Compound, Symmetry, Case, Method, Remark, Result
orthorhombic hafnium oxide, "Pca21, orthorhombic", "vacancy on the oxygen sublattice, on the O site with 4 Hf neighbours at a mean 2.18 Å, net spin 1 μB at charge -1 and 0 μB at charge -2", HISS, such values missed their lab check, emission bandwidth at 0 K for hole capture by a center of charge -2 0.47 eV
amorphous SiO2 with 4.1 OH/nm², -, "(tert-butylimido)tris(dimethylamido)tantalum adsorbed, 1.45 nm² cell", transition-state theory on rev-vdW-DF2//r2SCAN+rVV10, not checked against measurements; one patch of a glass that a learned potential made; the slab has a lower form, Arrhenius activation energy of molecular desorption at 250 °C 1.24 eV; log10 of the first-order rate constant for molecular desorption in s⁻¹ at 150 °C 5.4; log10 of the first-order rate constant for molecular desorption in s⁻¹ at 250 °C 8.3; log10 of the first-order rate constant for molecular desorption in s⁻¹ at 350 °C 10.2; log10 of the first-order rate constant for molecular desorption in s⁻¹ at 450 °C 11.5
monoclinic IGZO, "P2/m, monoclinic", "silicon–vacancy complex (Si_Ga–V_O), with its cations ordered, on the O site with 1 Ga + 3 In neighbours at a mean 2.15 Å, net spin 0 μB at charge +3 and 1 μB at charge +2", DD-r2SCAN, one charge is never the lowest (negative U); the pair isn't bound at some charges; from an extrapolated curve; such values missed their lab check, "relaxation energy in charge state +2, from the equilibrium geometry of charge state +3 0.85 eV; Huang-Rhys parameter for charge state +2, from the relaxed geometry of charge state +3 33"
hexagonal ruthenium, "P63/mmc, hexagonal", "H_i diffusion, at the highest saddle for diffusion along [001], H next to 3 Ru", DFT-r2SCAN, -, nearest H–Ru separation 1.67 angstrom; distance from H to the nearest ideal Ru lattice site 1.56 angstrom; jump length λ of the hydrogen atom 2.13 angstrom
(N_O + H) near the a-SiO2/a-InGaZnO4 interface (model 2), -, 1.5 Å into the amorphous InGaZnO4 from interface 1, DFT-HSE06, one site in one model; shallow levels aren't counted; the passivant doesn't stay bonded at the defect; a nearby site is lower; a lower state of another sort isn't counted; includes a wider rearrangement of the stack; its depth differs with its charge, equilibrium charge state for E_F = E_VBM of a-InGaZnO4 4 e; stable charge state with the Fermi level at the conduction band minimum of a-InGaZnO4 0.00 e
an adlayer of CN on Al-terminated θ-CuAl2(001), -, 1.46 nm² cell, rev-vdW-DF2, "the surface itself rearranges; may be far too high, as forms that rebuild the surface were set aside", Φ(θ = 9.6 nm⁻²) 6.62 eV
adlayer of EtCp on Ni/Si-terminated NiSi(010) (axes b < a < c), -, 1.73 nm² cell, r2SCAN+rVV10//rev-vdW-DF2, not checked against measurements, "mean reaction energy per adsorbate for forming the adlayer from CH4(g) and H2(g), at 0.6 nm⁻² 5.76 eV; mean reaction energy per adsorbate for forming the adlayer from CH4(g) and H2(g), at 1.2 nm⁻² 5.94 eV; mean reaction energy per adsorbate for forming the adlayer from CH4(g) and H2(g), at 1.7 nm⁻² 6.04 eV; mean reaction energy per adsorbate for forming the adlayer from CH4(g) and H2(g), at 2.3 nm⁻² 6.20 eV; mean reaction energy per adsorbate for forming the adlayer from CH4(g) and H2(g), at 2.9 nm⁻² 6.47 eV; mean reaction energy per adsorbate for forming the adlayer from CH4(g) and H2(g), at 3.5 nm⁻² 6.64 eV"
Al–C2H5 bond cleavage in Al(Me-amd)(C2H5)* to give Al(Me-amd)* and C2H5* on the Al/Co-terminated (110) surface of CoAl, -, "Me-amd: N,N'-dimethylacetamidinate", rev-vdW-DF2, this method puts whole depositions too far uphill, "reaction energy E_rxn, non-interacting separate adsorbates -0.19 eV"
clean TiN(100) surface, -, "surface Ti atom (bonded to 5 N, and to S of the adsorbate; 0.1 Å below the adsorbate-free surface's top heavy atom) beside intact adsorbed BuSH, coverage 0.86 per nm²", r2SCAN on r2SCAN+rVV10 geometries, -, "net Bader charge of the titanium atom in the ground state 1.82 e; QTAIM charge of Ti in the presence of the core hole, including the hole's charge 1.44 e"
"B_Ru in RuAl(100) (Al-terminated, site depth 4.3 Å)", -, B relaxes off the site, RPBE on rescaled rev-vdW-DF2 geometries, the same calculation in rev-vdW-DF2 missed its lab check on pure metals, "B-on-Ru defect formation energy E_f (chemical potentials: gas-phase BH3 − 3/2 H2 for B, elemental solid for Ru) 1.39 eV"
"anatase TiO2:Sc,Ta (2 Sc and 2 Ta at Ti sites, 8-formula-unit cell)", -, "lowest arrangement found, stress-free, space group P-1", DFT (LDA), not checked against measurements, calculated E_gap 2.11 eV
cubic InIrLi2, "F-43m, cubic", -, DFT-r2SCAN, -, a 6.264 angstrom
monoclinic (P21/c) ZrO2 with Gd on 3.12% of the cation sites and Nb on 3.12% of the cation sites, -, "stress-free, one quasi-random Zr30GdNbO64 cell", DFT-HSE06, -, "mean strain-clamped static permittivity, electronic plus ionic 19.8; smallest principal component of the clamped static dielectric tensor 16.4; intermediate principal low-frequency dielectric constant at constant strain, ionic plus electronic 20.5; largest eigenvalue of the static dielectric tensor at fixed strain 22.3"
O vacancy near the interface of SiO2 on a Si0.75Ge0.25(001) layer strained to the Si lattice, -, "4.5 Å into the amorphous SiO2 from interface 2, at a site bonded to 2 Si", DFT-HSE06, one site in one model; one charge is only metastable; not converged with the cell's size; this method missed its lab check; includes rebonding, mass-weighted structural difference between the equilibrium geometries in charge states +2 and 0 19.0 amu^½ Å
amorphous Si3N4 surface with 4.3 NH2 nm⁻² and 4.3 NH nm⁻², -, "reaction N-H* + Si2Cl6 → N-SiCl3* + SiHCl3, 1.16 nm² cell", optB88-vdW//r2SCAN+rVV10, r2SCAN+rVV10 missed its lab check on barriers; a higher saddle may lie on the way; its edge-sharing tetrahedra may be unusually reactive; one patch of a glass that a learned potential made; the slab has a lower form, ΔE‡ relative to the separated reactants -0.62 eV
an intermediate of the gas-phase reaction Al(CH3CH(CH3)O)(CH3)2 + SiH(OSiH3)3 → Al(Si(OSiH3)3)(CH3)2 + CH3CH(CH3)OH, -, "singlet, whose only reacting bonds are the old Al-O and the new H-O; second reactant: a molecular model of a hydride; surface modeled: silica", r2SCAN-D4//ωB97X-D3(BJ), not checked against measurements, enthalpy relative to the separated reactants at 298 K 78.9 kJ mol⁻¹
amorphous Al2O3 with 7.2 OH/nm², -, "(tert-butyl)phosphine adsorbed, 1.11 nm² cell, gas at 10 Pa", transition-state theory on rev-vdW-DF2//r2SCAN+rVV10, not checked against measurements; one patch of a glass that a learned potential made; the slab has a lower form, "common logarithm of the fraction of sites occupied by the intact molecule at equilibrium at 250 °C, disregarding reactions -5.7"
the reaction NiCl* → Ni* + Cl* on Al/Ni-terminated NiAl(110) precovered with 6.4 CH per nm², -, 0.94 nm² cell, harmonic transition-state theory on optB88-vdW//rev-vdW-DF2, the same calculation in rev-vdW-DF2 missed its lab check on clean surfaces' barriers; the surface itself rearranges; the layer rearranges into a lower form than its reference; the layer has a lower arrangement that the search missed; counts from the reactant's rearranged layer, log10 of the forward rate constant in s⁻¹ at 200 °C 9.2; log10 of the forward rate constant in s⁻¹ at 300 °C 9.8; log10 of the forward rate constant in s⁻¹ at 400 °C 10.2
"anion dissociation (HfS2⁻ → HfS + S⁻, gas phase)", -, -, ωB97M-V//ωB97X-D3(BJ), not checked against measurements, dissociation energy D_0 4.84 eV
gas-phase dissociative electron attachment e⁻ + SnMe2(SiH3) → SnMe(SiH3)⁻ + CH3, -, -, ωB97M-V//ωB97X-D3(BJ), not checked against measurements, thermochemical threshold at 0 K 0.47 eV
F_i in a-In-Ga-Zn-O (In:Ga:Zn = 5:1:3), -, "Fermi level at the conduction band minimum, against ½F2", HISS, a learned potential made the glass; not checked against measurements, SD of E_form over sites (charge state -1) 0.29 eV
conversion of [Co(H2O)6]²⁺ to the neutral complex [Co(HPO4)(H2O)5] in aqueous solution by uptake of HPO4²⁻ and loss of H2O, -, "ligand, in any protonation state: phosphate", ωB97M-V/C-PCM//B3LYP-D4 with no outer waters, the same calculation in ωB97M-V/SMD missed its lab check; a structure keeps a stray imaginary mode, log K for binding at 25 °C 21.2
the gas-phase reaction Ru(cyclo[CHCHCHCHN])(EtCp) + Si(OH)4 → Ru(cyclo[CHCHCHCHN])(OSi(OH)3) + EtCpH, -, "second reactant: a molecular model of a silanol, in a model with no Si-H; surface modeled: silica; EtCpH: 1-ethylcyclopentadiene", r2SCAN-D4//ωB97X-D3(BJ), "not checked against measurements; the new group bends back onto the metal, which a surface may not allow", ΔH_rxn at 298 K 222.2 kJ mol⁻¹
amorphous indium zinc oxide with an atomic In:Zn ratio of 2:1, -, "In atom (bonded to 5 O; to 6 O without the defect; 2.25 Å from the defect) at an O vacancy (charge 0; the missing O was bonded to 3 In; nearest metals In at 1.6 Å, In at 2.0 Å, In at 2.3 Å, In at 3.6 Å and In at 3.6 Å)", DFT-r2SCAN, not checked against measurements; a learned potential made the glass; it may ionize in a larger cell; with the core hole its sign may differ, In 1s BE shift (initial state only) vs. mean In BE of the defect-free film 0.10 eV; defect-induced initial-state shift in the In 1s binding energy of the same atom 0.50 eV
amorphous indium gallium oxide with an atomic In:Ga ratio of 1:1, -, "H atom (neighbours Ga at 1.69 Å (which has 4 O), In at 2.03 Å (5 O); nearest O at 2.48 and 2.48 Å) at interstitial H (charge -1; as H on metal; nearest metals Ga at 1.7 Å, In at 2.0 Å, In at 2.7 Å, Ga at 3.0 Å and In at 3.6 Å)", HSE06 on r2SCAN geometries, "such values missed their lab check, which had only other elements; a learned potential made the glass; usually not the lowest form at this charge", ²H quadrupole coupling C_Q (eQV_zz/h) 0.074 MHz; EFG tensor asymmetry 0.16
water attack on the SiN_x model cluster Si(OH)3-N(SiH3)2 in the aqueous phase with rupture of the Si–N bond, -, "3 further explicit waters, in pure water, associative path", DLPNO-CCSD(T)/CBS//B3LYP-D4 plus ωB97M-V/SMD solvation, this method missed its lab check, "ΔG of the reactant complex vs. separated reactants (25 °C) 14.1 kJ mol⁻¹; G(first intermediate, adduct) − G(separated reactants) at 25 °C 107.1 kJ mol⁻¹; Gibbs free energy change from the isolated reactants to the second transition state (hydrogen transfer) at 25 °C 115.0 kJ mol⁻¹; G_rel of intermediate 2 (adduct, 25 °C, reference: reactants at infinite separation) 55.1 kJ mol⁻¹; Gibbs free energy of TS3 (Si-N bond cleavage) relative to the separated reactants at 25 °C 56.3 kJ mol⁻¹; ΔG of the product complex vs. separated reactants (25 °C) -9.1 kJ mol⁻¹"
step in which adsorbed Co(C2H5)Cl and adsorbed H react to give adsorbed CoCl and adsorbed C2H6 on Co(0001), -, -, harmonic transition-state theory on optB88-vdW//rev-vdW-DF2, "the same calculation in rev-vdW-DF2 missed its lab check on barriers; the saddle is only one stage's, and another may be higher; DFT didn't follow the whole path", "base-10 logarithm of the per-site forward rate constant in s⁻¹ at 200 °C and unit coverages 6.3; base-10 logarithm of the per-site forward rate constant in s⁻¹ at 300 °C and unit coverages 7.6; base-10 logarithm of the per-site forward rate constant in s⁻¹ at 400 °C and unit coverages 8.5; log10 of the reverse rate coefficient in s⁻¹ per surface site at 300 °C, for unit coverages of the reacting species 7.2"
atomic N adsorbed on Ni-terminated δ-Ni2Si(100) (axes b < a < c), -, -, rev-vdW-DF2, this method missed its lab check, formation energy w.r.t. NH3(g) + H2(g) 0.91 eV
single gas-phase pair of neutral Fe and Au atoms, -, "lowest electronic state found, relative to the separate atoms", scalar-relativistic Hartree-Fock, not checked against measurements, interaction energy at a separation of 0.35 Å 7396.1 eV; interaction energy at a separation of 0.4 Å 5013.0 eV; interaction energy at a separation of 0.45 Å 3521.0 eV; interaction energy at a separation of 0.5 Å 2542.0 eV; interaction energy at a separation of 0.6 Å 1372.0 eV; interaction energy at a separation of 0.7 Å 753.6 eV
single gas-phase pair of neutral Si and Sc atoms, -, "lowest electronic state found, relative to the separate atoms", scalar-relativistic r2SCAN, not checked against measurements, interaction energy at a separation of 1 Å 74.76 eV; interaction energy at a separation of 1.1 Å 47.12 eV; interaction energy at a separation of 1.2 Å 29.51 eV; interaction energy at a separation of 1.3 Å 18.52 eV; interaction energy at a separation of 1.4 Å 11.59 eV; interaction energy at a separation of 1.5 Å 7.090 eV
"slab model of the orthorhombic Pca21 Hf0.5Zr0.5O2 (001) surface (free-standing, 6 cation layers)", -, "polar axis c, Hf and Zr in alternate planes, with 1 × (OH⁻ added on the positive face and H⁺ added on the negative face) per 26 Å² cell", r2SCAN+rVV10, not checked against measurements; sensitive to the arrangement of H; the k-mesh can miss a band edge, IP of the P+ surface 6.47 eV; ionisation energy at the polarisation's negative face 6.33 eV; electron affinity of the positive polar surface 2.68 eV; electron affinity (EA) on the face with negative polarisation charge 2.54 eV; calculated E_gap (counting any surface states) 3.79 eV
"a-SiCN:H (39 at.% H, Si36N22C28H54)", -, "reaction Si-N + H2O → Si-OH + H-N of one molecule with one Si-N bond, at one 1.75 Å bond picked for a low transition state, with the attacked Si bonded to 1 H and 3 N, and the leaving N to 3 Si at angles of 113° and 122° to the bond", r2SCAN+rVV10, the glass is a bond-switching model, ZPE correction to the energy of the reactant complex (relative to the isolated molecule and pristine glass) 0.05 eV; ΔZPE of reaction (vs. free molecule + bare glass) 0.11 eV